{"formula": "K3O7Si2Sm", "sg": "P63/mcm", "xc": "r²SCAN", "ab-plane effective electron mass [mₑ]": 0.63, "electron m* (∥ c) [mₑ]": 0.53}
{"formula": "(H3O)Fe(H5O2)F5·2H2O", "sg": "Pc", "xc": "r2SCAN+U+rVV10 shifted to the HSE06 gap", "n(0)": 1.45, "optical permittivity ε_opt": 2.10, "real part of the complex refractive index at 589 nm": 1.46, "long-wavelength refractive-index anisotropy": 0.019, "refractive-index anisotropy at 589 nm": 0.018, "ν_d": 61}
{"formula": "Ir5In2Sn5", "sg": "I4mm", "xc": "r²SCAN", "first-neighbor distance r(Ir–Sn) [angstrom]": 2.58, "first-neighbor distance r(Ir–In) [angstrom]": 2.74}
{"formula": "Ni2Ga", "sg": "C2/m", "xc": "r²SCAN", "CIE L*": 81, "redness (a*)": 0.00, "CIELAB b* (+ yellow, − blue)": 10, "chroma in the CIE L*a*b* colour space": 10}
{"formula": "CSe3Y4", "sg": "Cmmm", "xc": "r²SCAN", "n(Y 4d) per atom summed over filled states": 2.0, "n(C 2p) per atom summed over filled states": 3.4, "centroid of the occupied C 2p PDOS (E_F = 0) [eV]": -2.33, "n(Se 4p) per atom summed over filled states": 4.6, "centroid of the occupied Se 4p PDOS (E_F = 0) [eV]": -4.65}
{"formula": "NaAc2USe6", "sg": "R3", "xc": "r2SCAN+rVV10", "volume per atom [A^3/atom]": 31.0}
{"formula": "AgAl2Ga8", "sg": "P4/mmm", "xc": "r²SCAN", "interband ε_2 at 3 eV": 7.1, "interband ε_2 at 5 eV": 1.4}
{"formula": "GaV3O8", "sg": "Cm", "xc": "r2SCAN+U", "VB effective density of states at 300 K [cm⁻³]": 8.5e+19, "ΔE to next VB (same spin) [eV]": 0.17, "energy offset to the valence-band maximum of the other spin channel [eV]": 1.86}
{"formula": "CaFe4Ge6", "sg": "I-42m", "xc": "r²SCAN", "mean net atomic charge of Ca from Bader analysis [e]": 1.37, "mean net atomic charge of Fe from Bader analysis [e]": -0.05, "mean net atomic charge of Ge from Bader analysis [e]": -0.19}
{"formula": "Be2F6Sr", "sg": "C2/c", "xc": "r²SCAN", "electron effective mass m_n* (density of states) [mₑ]": 0.58, "conduction band effective density of states N_c at 300 K [cm⁻³]": 1.1e+19, "energy of the next conduction band above the lowest one [eV]": 1.60, "hole eff. mass [mₑ]": 6.0, "hole DOS effective mass [mₑ]": 10, "VB effective density of states at 300 K [cm⁻³]": 8.4e+20}
{"formula": "Ga8LaNi4", "sg": "I4/mmm", "xc": "r²SCAN", "volume per atom [A^3/atom]": 14.7}
{"formula": "Ca2CuIn", "sg": "P4/mmm", "xc": "r²SCAN", "first-neighbor distance r(Ca–Cu) [angstrom]": 3.08, "first-neighbor distance r(Ca–In) [angstrom]": 3.34}